amorphous SiO2 with 4.1 OH per nm², reaction O-[C3H9Si]* + AlMe2(OiPr) → O-AlMe(OiPr)* + [C3H9Si]Me (AlMe2(OiPr) = isopropoxodimethylaluminium) at a full inhibitor layer of (dimethylamino)trimethylsilane (bound by SiMe3(NMe2) + H* → SiC3H9* + C2H7N; 2.8 per nm²), 1.45 nm² cell, gas at 10 Pa by transition-state theory on rev-vdW-DF2//r2SCAN+rVV10 (remark: not checked against measurements; one patch of a glass that a learned potential made; the slab has a lower form; with estimated vibrations) => log10 of the surface reaction rate constant relative to the adsorbed state, k in s⁻¹, T = 250 °C -6.1
clean tungsten (110) surface, reaction [S]* + Ru(tmm)(CO)3 → [S]Ru(tmm)(CO)2* + CO (Ru(tmm)(CO)3 = tricarbonyl(trimethylenemethane)ruthenium) at a full inhibitor layer of butanethiol (bound by BuSH → C4H9* + S* + ½ H2; 2.7 per nm²), 1.48 nm² cell, gas at 10 Pa by transition-state theory on rev-vdW-DF2//r2SCAN+rVV10 (remark: not checked against measurements; from a constrained structure, not a true saddle; with estimated vibrations) => log10 of the surface reaction rate constant relative to the adsorbed state, k in s⁻¹, T = 250 °C 0.9
clean copper (111) surface, reaction HfCpCl3 → HfCl3* + C5H5* (HfCpCl3 = trichloro(cyclopentadienyl)hafnium), 0.88 nm² cell, gas at 10 Pa by transition-state theory on optB88-vdW//r2SCAN+rVV10 (remark: r2SCAN+rVV10 missed its lab check on sticking probabilities; with estimated vibrations) => log10 of the surface reaction rate constant relative to the adsorbed state, k in s⁻¹, T = 250 °C 3.9
hydrogen-passivated Si₀.₅Ge₀.₅(100)-(2×1) surface with a single H on every dimer atom, reaction Si-H* + SiH4 → Si-SiH3* + H2, 1.22 nm² cell, gas at 10 Pa by transition-state theory on rev-vdW-DF2//r2SCAN+rVV10 (remark: this method missed its lab check on sticking probabilities; one random arrangement of the alloy; other bonds change too; with estimated vibrations) => log10 of the surface reaction rate constant relative to the adsorbed state, k in s⁻¹, T = 250 °C -7.6
clean ruthenium (0001) surface, reaction RuO4 → RuO3* + O* at a full inhibitor layer of hexanethiol (bound by HexSH → C6H13S* + ½ H2; 5.7 per nm²), less one molecule per cell,, 1.57 nm² cell, gas at 10 Pa by transition-state theory on optB88-vdW//r2SCAN+rVV10 (remark: not checked against measurements; an unconfirmed saddle; its electronic state is in doubt; with estimated vibrations) => log10 of the surface reaction rate constant relative to the adsorbed state, k in s⁻¹, T = 250 °C 12.1
amorphous Si₃N₄ film surface with NH₂ and NH site densities of 4.3 and 4.3 nm⁻², respectively, reaction [C4H11N]* + MoCl5 → [C4H11N]·MoCl5 at a full inhibitor layer of butylamine (bound by BuNH2 → C4H11N*; 1.7 per nm²), less one molecule per cell,, 1.16 nm² cell, gas at 10 Pa by transition-state theory on rev-vdW-DF2//r2SCAN+rVV10 (remark: not checked against measurements; its edge-sharing tetrahedra may be unusually reactive; one patch of a glass that a learned potential made; the slab has a lower form; with estimated vibrations) => log10 of the surface reaction rate constant relative to the adsorbed state, k in s⁻¹, T = 400 °C -2.8
a-Si₂N₂O surface with 1.7 NH₂ nm⁻², 3.4 OH nm⁻² and 3.4 NH nm⁻², reaction N-H* + PH2(tBu) → N-PH(tBu)* + H2 (PH2(tBu) = (tert-butyl)phosphine), 1.18 nm² cell, gas at 10 Pa by transition-state theory on ωB97M-V//r2SCAN+rVV10 (remark: r2SCAN+rVV10 missed its lab check on sticking probabilities; its edge-sharing tetrahedra may be unusually reactive; one patch of a glass that a learned potential made; the slab has a lower form; with estimated vibrations) => log10 of the surface reaction rate constant relative to the adsorbed state, k in s⁻¹, T = 250 °C -12.0
Cu₂O(100) slab with 5.6 bridge-bonded OH per nm² (native Cu oxide model), reaction WF6 → WF5* + F* (with one of the surface's OH pulled off it and onto the W in the product's settled form, so that the unit has no bond to the surface), 1.43 nm² cell, gas at 10 Pa by transition-state theory on rev-vdW-DF2//r2SCAN+rVV10 (remark: this method missed its lab check on sticking probabilities; a lower path may exist; with estimated vibrations) => log10 of the surface reaction rate constant relative to the adsorbed state, k in s⁻¹, T = 250 °C 6.2
amorphous WO₃ with an OH density of 4.1 nm⁻², as a model of native W oxide, reaction MoOF4 → MoOF3* + F*, 1.46 nm² cell, gas at 10 Pa by transition-state theory on HSE06-D3(BJ)//r2SCAN+rVV10 (remark: r2SCAN+rVV10 missed its lab check on sticking probabilities; one patch of a glass that a learned potential made; other bonds change too; with estimated vibrations) => log10 of the surface reaction rate constant relative to the adsorbed state, k in s⁻¹, T = 250 °C 8.4
amorphous HfO₂ with 6.7 OH per 100 Å² of surface, reaction EtOH → OEt* + H* (by O-H scission; EtOH = ethanol), 1.19 nm² cell, gas at 10 Pa by transition-state theory on ωB97M-V//r2SCAN+rVV10 (remark: r2SCAN+rVV10 missed its lab check on sticking probabilities; one patch of a glass that a learned potential made; with estimated vibrations) => log10 of the surface reaction rate constant relative to the adsorbed state, k in s⁻¹, T = 250 °C 7.7
amorphous Al₂O₃ with 7.2 OH per 100 Å² of surface, reaction [C2H2N3]H* + MoCl5 → [C2H2N3]MoCl4* + HCl at a full inhibitor layer of 1,2,4-triazole (bound by triazole + OH* → C2H2N3* + H2O; 2.7 per nm²), 1.11 nm² cell, gas at 10 Pa by transition-state theory on HSE06-D3(BJ)//r2SCAN+rVV10 (remark: not checked against measurements; one patch of a glass that a learned potential made; the slab has a lower form; with estimated vibrations) => log10 of the surface reaction rate constant relative to the adsorbed state, k in s⁻¹, T = 400 °C -9.2
amorphous Ta₂O₅ with 4.7 OH per 100 Å² of surface, reaction [C4H9O3P]H* + Hf(NMe2)4 → [C4H9O3P]Hf(NMe2)3* + HNMe2 (Hf(NMe2)4 = tetrakis(dimethylamido)hafnium) at a full inhibitor layer of butylphosphonic acid (bound by BuPO3H2 + OH* → PC4H10O3* + H2O; 4.7 per nm²), less one molecule per cell,, 1.27 nm² cell, gas at 10 Pa by transition-state theory on optB88-vdW//r2SCAN+rVV10 (remark: not checked against measurements; one patch of a glass that a learned potential made; the reference layer relaxed to a lower form; the slab has a lower form; with estimated vibrations) => log10 of the surface reaction rate constant relative to the adsorbed state, k in s⁻¹, T = 250 °C 11.1, log10(k_−1/s⁻¹) for the reverse step at 250 °C 4.3, −kB d ln k_des/d(1/T) of the gaseous product at 250 °C 0.50 eV, log10 of the desorption rate constant of the gaseous product in s⁻¹ at 250 °C 11.2, log10 of the reactive uptake coefficient at 250 °C 0.0